First-principles data

crystal; system; method; remark; Ga 2p XPS chemical shift vs. Ga on the Si site (q = -1) [eV]
4H-SiC; substitutional beryllium impurity at the silicon site paired with a substitutional gallium impurity at the silicon site (BeSi–GaSi), 4H polytype, charge -1, on the Si site with 4 C at 1.89 to 1.90 Å, atom: Ga with 4 C at 1.98 to 2.06 Å, part of the defect; HSE06 ΔSCF on r2SCAN geometries; "such values missed their lab check, which had only other elements; the ground state's spin is unsure"; 0.26